Simulation summary

With HSE06, we obtain for a neutral Ga antisite on the Zr site ($\mathrm{Ga_{Zr}}$) in Zr$_4$CuGa in I422 (pure-element reservoirs, 24-atom supercell) (remark: doubtful: it includes the strain energy of another functional's geometry) a defect formation energy of 0.2 eV.
Calculations on BeSiSb$_2$ (110) in I$\bar{4}$2d (8.2 Å thick film) with HSE06 yield an electron affinity of 4.5 eV.
Calculations on Mn$_5$Fe in P1 with r²SCAN yield a unit cell dimension a of 2.449 Å, a lattice constant b of 4.649 Å, a c of 5.810 Å, a ρ$_{calc}$ of 8.881 g cm⁻³, a mean nearest-neighbour (NN) spacing of 2.400 Å and an average nearest-neighbor distance around Fe (CN = 12) of 2.433 Å.
With PBEsol, we obtain for TiCo (010) in Pnma (8.1 Å thick film) (remark: doubtful: this method may have relaxed the cell to another structure than the given one) a D(E) averaged from about 0.2 eV below to about 0.2 eV above E$_F$ of 1.084 states/eV per atom.